DFT results

gas-phase dissociative electron attachment e⁻ + ZrCl3(SMe) → ZrCl2(SMe)⁻ (rearranged) + Cl / CCSD(T)//ωB97X-D3(BJ) (remark: not checked against measurements; a ground state's spin is unsure) / thermochemical threshold energy at 0 K: 3.69 eV
clean Cu(111) surface, reaction Hf(MeCp)2Me(OMe) → Hf(MeCp)2(OMe)* + Me* (Hf(MeCp)2Me(OMe) = methoxo(methyl)bis(methylcyclopentadienyl)hafnium) at a full inhibitor layer of butanethiol (bound by BuSH → C4H9S* + ½ H2; 6.1 per nm²), surface cell area 1.48 nm², p = 10 Pa / transition-state theory on r2SCAN+rVV10 (remark: not checked against measurements; a product has no bond to the surface, and might desorb; a surface atom is drawn up, over an unknown barrier; from a constrained structure, not a true saddle; the product can fall back, so it assumes a further step that takes 1 s; with estimated vibrations) / log10 of the net rate per site in s⁻¹, ignoring competing reactions (150 °C): -44.2 / log10 of the net rate per site in s⁻¹, ignoring competing reactions (250 °C): -38.7 / log10 of the net rate per site in s⁻¹, ignoring competing reactions (350 °C): -34.9
non-crystalline SiCN hydrogenated to 21 at.% H (cell formula Si46N32C26H28), reaction Si-C + NH3 → Si-NH2 + H-C of one molecule with one Si-C bond, for one 1.96 Å bond picked to give a low-energy transition state, where C bonded to 4 Si (at 87°, 99° and 117° to the bond) is displaced from Si bonded to 1 H and 3 C / transition-state theory on r2SCAN+rVV10 (remark: not checked against measurements; the glass is a bond-switching model; other bonds change too; the highest of 2 saddles; rough, as the saddle's unstable mode wasn't resolved; no tunnelling or back reaction) / log10 of the prefactor in s⁻¹ (including the zero-point term, 25 °C): 10.2 / log10 of the prefactor in s⁻¹ (including the zero-point term, 400 °C): 10.4 / log10 of the prefactor in s⁻¹ (including the zero-point term, 900 °C): 10.4
ferroelectric lithium tantalate (R3c, rhombohedral), C_{Li}, each chemical potential set to the energy per atom of the pure element / r2SCAN with HSE06 band edges (remark: not checked against measurements) / formation energy with Fermi level in mid gap: 3.94 eV / most stable charge with Fermi level in mid gap: 3 e
dissociation of adsorbed NHNH into adsorbed NHN and H on Rh(211) / RPBE//rev-vdW-DF2 (remark: not checked against measurements) / reaction energy (each species adsorbed separately): -0.30 eV
formation of cyclo[C(CHCH2)CHCHCHCH]* and H* from cyclo[C(CHCH3)CHCHCHCH]* on the Mo(110) facet / harmonic transition-state theory on rev-vdW-DF2 (remark: this method missed its lab check on barriers) / log10 of the forward rate constant in s⁻¹ (200 °C): 10.6 / log10 of the forward rate constant in s⁻¹ (300 °C): 11.0 / log10 of the forward rate constant in s⁻¹ (400 °C): 11.3 / log10 of the backward rate constant in s⁻¹ (300 °C, per site at unit coverages): 3.7 / log10 of the reaction probability per collision from the gas (300 °C): 0.0
6-cation-layer free-standing (0001) slab of hexagonal wurtzite GaN (P63mc), 2×2 supercell, 3 NH2⁻ adsorbed on the positive surface and as many H⁺ on the negative surface per 35 Å² cell / r2SCAN+rVV10 (remark: not checked against measurements) / surface stress along the cell's 6.37 Å edge (positive if tensile): 0.05 N/m / surface stress perpendicular to the cell's 6.37 Å edge (positive if tensile): 0.82 N/m / magnitude of the shear surface stress along the cell's 6.37 Å edge: 0.67 N/m
aqueous cleavage of the Si-O bond of C6H18O3Si3 (SMILES C[Si]1(C)O[Si](C)(C)[O:2][Si:1](C)(C)O1, between its mapped atoms) by OH⁻, associative attack at 1 molar etchant, with 3 more water molecules included explicitly / ωB97M-V/SMD//B3LYP-D4 (remark: this method missed its lab check; the change with temperature is unreliable) / Gibbs energy barrier at 80 °C (largest rise from the reactants or any minimum reached first): 76.1 kJ/mol / log10 of the Eyring rate per bond in s⁻¹ (80 °C, 1 mol/L of etchant): 1.6
bare NiSi(010), in the setting Pnma, whose b is the shortest axis, O atom (bonded to C, and to Si of the surface; accepting an H bond from O) of intact adsorbed acetylacetone (enol), coverage 0.89 per nm² / r2SCAN on r2SCAN+rVV10 geometries (remark: the thin slab distorts; the surface is metastable, as it has a lower form) / Bader charge of O (ground state): -1.37 e / Bader charge of O (with the core hole, counting its charge): -0.83 e / adsorbate's gain of Bader electrons with the core hole (which overstates the charge transfer): 0.50
H_i near the a-HfO2/a-InGa3Zn2O8 interface, 0.9 Å deep in the amorphous InGa3Zn2O8 measured from interface #1, number of O bonds 1 for charge +1 e and 1 for charge -1 e / HSE06 (remark: one site in one model; the H stays a proton, with its electrons on the stack's own atoms; this method missed its lab check) / isotropic In-115 hyperfine coupling of the atom with the most spin (charge state 0): 4649.9 MHz
the gas-phase dissociative ionization e⁻ + iPr-fmd → (CH3)2CHNCNCH(CH3)2⁺ + H + 2 e⁻, parent molecule: the neutral radical of the N,N'-diisopropylformamidinato ligand / PBE0-D3(BJ)//ωB97X-D3(BJ) (remark: not checked against measurements) / thermochemical threshold energy at 0 K: 9.62 eV
wurtzite AlN (P63mc), interstitial C, in the lowest form on its migration path / HSE06 (remark: a rival form or path lies close; not checked against measurements) / lowest principal value of the elastic dipole (positive if it expands the crystal) (charge +2, Fermi level at the valence band top): 8.5 eV / middle principal value of the elastic dipole (positive if it expands the crystal) (charge +2, Fermi level at the valence band top): 8.5 eV / highest principal value of the elastic dipole (positive if it expands the crystal) (charge +2, Fermi level at the valence band top): 30.7 eV